Crystal	Case	Functional	Remark	Result
HF-induced splitting of SiF$_3$-N(CH$_3$)SiH$_3$ (SiCN model cluster) at its Si–N bond with H$_3$O⁺ as co-reactant under aqueous conditions	reactants plus 3 explicit H2O, preformed etchant complex conc. 1 M, associative mechanism	ωB97M-V/SMD//B3LYP-D4	this method missed its lab check	reactant-complex free energy at 25 °C, referenced to the free reactants 34.7 kJ/mol; activation free energy ΔG‡ from the isolated reactants to TS1 at 25 °C (H transfer with formation of the Si-F bond) 49.2 kJ/mol; ΔG for forming the first intermediate, an adduct, from the separate reactants at 25 °C 28.3 kJ/mol; ΔG(IM2) relative to isolated reactants (adduct, T = 25 °C) -32.9 kJ/mol; ΔG of the product complex vs. separated reactants (25 °C) -80.6 kJ/mol
aqueous cleavage of the Ge-Ge bond of Ge(OH)2-Ge on an edge of a ten-atom cage cut from germanium and capped with H, as on a (100) face (a cluster model of germanium) by water	direct reaction in pure water with 3 more waters included explicitly, no intermediate adduct	ωB97M-V/C-PCM//B3LYP-D4	this method missed its lab check	reactant-complex free energy at 25 °C, referenced to the free reactants 9.8 kJ/mol; free energy at 25 °C of the bond-cleaved intermediate with a new group on the centre, relative to the isolated reactants 126.0 kJ/mol; Gibbs free energy change from the isolated reactants to the second transition state (hydrogen transfer) at 25 °C 126.0 kJ/mol; ΔG of the product complex vs. separated reactants (25 °C) 34.4 kJ/mol
the aqueous cleavage of the Si-H bond of Si(OH)3-H by water (helped by H3PO4)	3 further explicit waters, etchant at 1 mol/L, associative path	LC-ωPBE-D3(BJ)/SMD//B3LYP-D4	this method missed its lab check	reactant-complex free energy at 25 °C, referenced to the free reactants 20.6 kJ/mol; ΔG of the adduct intermediate with respect to the separate reactants at 25 °C 63.9 kJ/mol; ΔG(separated reactants → TS2) at 25 °C (4 H transfers with Si–H bond breaking) 100.6 kJ/mol; ΔG of the product complex vs. separated reactants (25 °C) -48.5 kJ/mol
reaction of HF with Al(NH$_2$)$_2$(NH$_3$)–NHAl(NH$_2$)$_2$(NH$_3$) (model compound for AlN) that cleaves the Al–N linkage in aqueous solution	3 additional explicit waters, etchant concentration 1 mol/L, via initial coordination of the entering group to the metal	ωB97M-V/C-PCM//B3LYP-D4	this method missed its lab check; includes the metal's uptake of water; the metal may hold too few waters; forms with a further bridge, which can be much lower, were left out	reactant-complex free energy at 25 °C, referenced to the free reactants -239.3 kJ/mol; activation free energy from the separated reactants to the first transition state (Al–F bond formation) at 25 °C -186.8 kJ/mol; Gibbs free energy change from the separated reactants to the bond-intact intermediate bearing a new non-water ligand on the metal center at 25 °C -239.9 kJ/mol; ΔG‡(TS2) with respect to the separated reactants for Al–N bond scission at 25 °C -195.7 kJ/mol; ΔG of the product complex vs. separated reactants (25 °C) -259.3 kJ/mol
the aqueous cleavage of the Ge-Ge bond of GeH2(GeH3)-GeH3 (a cluster model of germanium) by F⁻	4 further explicit waters, etchant at 1 mol/L, direct path with no adduct	ωB97M-V/C-PCM//B3LYP-D4	this method missed its lab check	reactant-complex free energy at 25 °C, referenced to the free reactants 37.9 kJ/mol; G$_{rel}$(INT1), separated-reactant reference, cleaved bond with a new group on the center, 25 °C 129.6 kJ/mol; ΔG of the second intermediate vs. separated reactants (bond broken, new group bound to the center, 25 °C) 124.7 kJ/mol; free energy of the third activated complex (H transfer) relative to the sum of the individual reactant free energies at 25 °C 144.6 kJ/mol; ΔG of the product complex vs. separated reactants (25 °C) 60.5 kJ/mol
reaction of H$_3$PO$_4$ with Si(OSiH$_3$)(OH)$_2$–OSiH$_3$ (model compound for SiO$_2$) that cleaves the Si–O linkage in aqueous solution	4 added explicit waters, c(etchant) = 1 mol/L, along the associative path	ωB97M-V/SMD//B3LYP-D4	this method missed its lab check	reactant-complex free energy at 25 °C, referenced to the free reactants 18.5 kJ/mol; activation free energy from the separated reactants to the first transition state (Si–O bond formation) at 25 °C 54.3 kJ/mol; ΔG for forming the first intermediate, an adduct, from the separate reactants at 25 °C 52.4 kJ/mol; ΔG(IM2) relative to isolated reactants (adduct, T = 25 °C) 67.8 kJ/mol; ΔG of the product complex vs. separated reactants (25 °C) 30.3 kJ/mol
the aqueous cleavage of the Si-Si bond of Si(OH)3-SiH2SiH3 (a cluster model of silicon) by F⁻	3 further explicit waters, etchant at 1 mol/L, associative path	ωB97M-V/SMD//B3LYP-D4	this method missed its lab check	reactant-complex free energy at 25 °C, referenced to the free reactants 12.3 kJ/mol; activation free energy from the separated reactants to the first transition state (Si–F bond formation) at 25 °C 39.1 kJ/mol; ΔG for forming the first intermediate, an adduct, from the separate reactants at 25 °C 19.9 kJ/mol; Gibbs free energy of TS2 (Si–Si bond cleavage) relative to the separated reactants at 25 °C 36.6 kJ/mol; ΔG of the second intermediate vs. separated reactants (bond broken, new group bound to the center, 25 °C) 9.2 kJ/mol; free energy of the third activated complex (H transfer) relative to the sum of the individual reactant free energies at 25 °C 18.3 kJ/mol
Si-Si bond cleavage in SiF$_3$-SiH$_3$ (a cluster model of silicon) by NH$_2$O⁻ in aqueous solution	3 added explicit waters, c(etchant) = 1 mol/L, along the associative path	r2SCAN-D4/SMD//B3LYP-D4	this method missed its lab check	reactant-complex free energy at 25 °C, referenced to the free reactants 35.8 kJ/mol; ΔG for forming the first intermediate, an adduct, from the separate reactants at 25 °C -38.2 kJ/mol; free energy of the second transition state (Si–O bond formation and hydrogen transfer) with respect to the isolated reactants at 25 °C -17.4 kJ/mol; ΔG(IM2) relative to isolated reactants (adduct, T = 25 °C) -60.1 kJ/mol; ΔG(separated reactants → Si-N cleavage TS3) at 25 °C -37.5 kJ/mol; free energy of adduct intermediate IM3 with respect to the isolated reactants at 25 °C -76.1 kJ/mol
H$_3$PO$_4$-aided aqueous reaction of water with the SiGe model cluster Ge(SiH$_3$)$_2$(OH)-SiH$_3$ that breaks the Ge–Si bond	direct mechanism with no adduct intermediate, 3 additional explicit waters, etchant concentration 1 mol/L	LC-ωPBE-D3(BJ)/SMD//B3LYP-D4	this method missed its lab check	reactant-complex free energy at 25 °C, referenced to the free reactants 16.9 kJ/mol; G(TS) − G(separated reactants) for Ge–O bond making, Ge–Si bond breaking and 2 H transfers at 25 °C 177.9 kJ/mol; ΔG of the product complex vs. separated reactants (25 °C) 10.7 kJ/mol
reaction in water of the H$_2$F$_3$⁻ anion with the silicon nitride model compound Si(NHSiH$_3$)$_2$(NH$_2$)-NHSiH$_3$ to break the Si–N bond	3 added explicit waters, c(etchant) = 1 mol/L, along the associative path	PBE0-D3(BJ)/SMD//B3LYP-D4	this method missed its lab check	reactant-complex free energy at 25 °C, referenced to the free reactants -7.7 kJ/mol; activation free energy from the separated reactants to the first transition state (Si–F bond formation) at 25 °C 30.5 kJ/mol; ΔG for forming the first intermediate, an adduct, from the separate reactants at 25 °C -34.3 kJ/mol; ΔG(TS2, 2 H transfers) vs. separated reactants at 25 °C -5.1 kJ/mol; ΔG(IM2) relative to isolated reactants (adduct, T = 25 °C) -17.5 kJ/mol; free energy of adduct intermediate IM3 with respect to the isolated reactants at 25 °C -18.4 kJ/mol
the aqueous cleavage of the Si-Si bond of Si(NH2)3-SiH3 (a cluster model of silicon-rich nitride) by water	3 further explicit waters, in pure water, associative path	ωB97M-V/C-PCM//B3LYP-D4	this method missed its lab check	reactant-complex free energy at 25 °C, referenced to the free reactants 23.7 kJ/mol; activation free energy ΔG‡ from the isolated reactants to TS1 at 25 °C (H transfer with formation of the Si-O bond) 79.7 kJ/mol; ΔG for forming the first intermediate, an adduct, from the separate reactants at 25 °C 3.1 kJ/mol; Gibbs free energy of TS2 (Si–Si bond cleavage) relative to the separated reactants at 25 °C 49.9 kJ/mol; ΔG of the second intermediate vs. separated reactants (bond broken, new group bound to the center, 25 °C) 22.4 kJ/mol; free energy of the third activated complex (H transfer) relative to the sum of the individual reactant free energies at 25 °C 36.9 kJ/mol
the aqueous oxidation of the Ge-Ge bond of GeH3-GeH3 (a cluster model of germanium) by H2O2 with NH3	3 further explicit waters, etchant at 1 mol/L, its parts already together, one-step oxidation	LC-ωPBE-D3(BJ)/SMD//B3LYP-D4	this method missed its lab check	reactant-complex free energy at 25 °C, referenced to the free reactants 24.9 kJ/mol; relative Gibbs energy of the TS referenced to separated reactants (2 Ge-O bonds formed, Ge-Ge bond broken, O-O bond broken, 25 °C) 171.8 kJ/mol; ΔG of the product complex vs. separated reactants (25 °C) -318.2 kJ/mol
Si–N scission of a water-solvated silicon nitride cluster (Si(NH$_2$)$_2$(OH)-N(SiH$_3$)$_2$) by H$_3$PO$_4$ in combination with the H$_3$O⁺ cation	reactants plus 3 explicit H2O, preformed etchant complex conc. 1 M, associative mechanism	LC-ωPBE-D3(BJ)/SMD//B3LYP-D4	this method missed its lab check	reactant-complex free energy at 25 °C, referenced to the free reactants -20.4 kJ/mol; ΔG for forming the first intermediate, an adduct, from the separate reactants at 25 °C -36.9 kJ/mol; Gibbs free energy change from the isolated reactants to the second transition state (hydrogen transfer) at 25 °C -35.9 kJ/mol; ΔG(IM2) relative to isolated reactants (adduct, T = 25 °C) -77.8 kJ/mol; free energy of the third transition state (Si–O bond forming, hydrogen transfer) with respect to the isolated reactants at 25 °C -54.8 kJ/mol; free energy of adduct intermediate IM3 with respect to the isolated reactants at 25 °C -67.0 kJ/mol
aqueous cleavage of the Si-O bond of Si(OH)3-OH by water (helped by F⁻)	3 added explicit waters, c(etchant) = 1 mol/L, along the associative path	LC-ωPBE-D3(BJ)/SMD//B3LYP-D4	this method missed its lab check	reactant-complex free energy at 25 °C, referenced to the free reactants 9.4 kJ/mol; G$_{rel}$ of the 1st TS (Si–O formation with 2-fold H transfer, 25 °C, separated reactants as reference) 82.0 kJ/mol; ΔG for forming the first intermediate, an adduct, from the separate reactants at 25 °C 62.7 kJ/mol; ΔG(TS2, 2 H transfers) vs. separated reactants at 25 °C 74.0 kJ/mol; ΔG(IM2) relative to isolated reactants (adduct, T = 25 °C) 61.8 kJ/mol; ΔG(separated reactants → Si-O cleavage TS3) at 25 °C 68.9 kJ/mol
aqueous cleavage of the Si-O bond of Si(OH)3-OB(OH)2 (a cluster model of borosilicate glass) by F⁻ with NH4⁺	reactants plus 3 explicit H2O, preformed etchant complex conc. 1 M, associative mechanism	ωB97M-V/SMD//B3LYP-D4	this method missed its lab check	reactant-complex free energy at 25 °C, referenced to the free reactants 5.6 kJ/mol; activation free energy from the separated reactants to the first transition state (Si–F bond formation) at 25 °C 39.4 kJ/mol; ΔG of the adduct intermediate with respect to the separate reactants at 25 °C 8.9 kJ/mol; ΔG‡(TS2) with respect to the separated reactants for Si–O bond scission at 25 °C 48.5 kJ/mol; ΔG of the product complex vs. separated reactants (25 °C) 23.2 kJ/mol
the aqueous cleavage of the B-O bond of B(OH)2-OSi(OH)3 (a cluster model of borosilicate glass) by OH⁻	6 further explicit waters, etchant at 1 mol/L, associative path	ωB97M-V/SMD//B3LYP-D4	this method missed its lab check	reactant-complex free energy at 25 °C, referenced to the free reactants -29.6 kJ/mol; activation free energy from the separated reactants to the first transition state (B–O bond formation) at 25 °C 1.4 kJ/mol; ΔG for forming the first intermediate, an adduct, from the separate reactants at 25 °C -1.2 kJ/mol; ΔG(TS2, 2 H transfers) vs. separated reactants at 25 °C 4.7 kJ/mol; ΔG(IM2) relative to isolated reactants (adduct, T = 25 °C) -39.1 kJ/mol; ΔG(separated reactants → B-O cleavage TS3) at 25 °C 2.1 kJ/mol